According to rev-vdW-DF2, the reaction Ru(C2H5)Cp(CO)2* → Ru(CH3CH)Cp(CO)2* + H* on Ru(10-15) precovered with 11.8 H per nm² (periodic surface cell of 1.69 square nanometres) (remark: this method missed its lab check on clean surfaces' barriers; it binds differently on the clean surface) has a ΔEa,app (covered − clean), with gas-phase reference states of 0.79 eV. At the optB88-vdW//rev-vdW-DF2 level, the reaction AlH3(N(CH3)3)* → AlH3* + N(CH3)3* on Ir(111) precovered with 3.1 acac per nm² (1.61 nm² cell, acac: acetylacetonate) (remark: the same calculation in rev-vdW-DF2 missed its lab check on clean surfaces' barriers; the layer has a lower arrangement that the search missed; the barrier may be far too high, as the path may not begin at the reactant's lowest pose; the layer rearranges into a higher form than its reference, and a lower one may exist; the search may have missed a lower arrangement of the layer; only an estimate, as no saddle converged; the clean surface's cell may differ in width; the clean surface's value is doubtful) shows a ΔEa,app (covered − clean), with gas-phase reference states of 0.69 eV. According to r2SCAN+rVV10//rev-vdW-DF2, the reaction Rh(EtCp)(cod)* → Rh(EtCp)* + cod* on Rh(111) precovered with 5.7 CO per nm² (1.57 nm² cell, cod: 1,5-cyclooctadiene) (remark: the same calculation in rev-vdW-DF2 missed its lab check on clean surfaces' barriers; the barrier may be too high, as the path starts above the reactants' lowest state; DFT didn't follow the whole path; the slab's lower magnetic state isn't used; the clean surface's value is doubtful) has a ΔEa,app (covered − clean), with gas-phase reference states of -0.71 eV.